Calculated properties

LiCu2Si [Fm-3m] was studied in r²SCAN, where its magnetic moment equals 0.00 Bohr magnetons per atom.
Tl₄ZrS₄ [P1̄, no. 2] was studied in r²SCAN+rVV10, where its magnetic moment equals 0.00 Bohr magnetons per atom.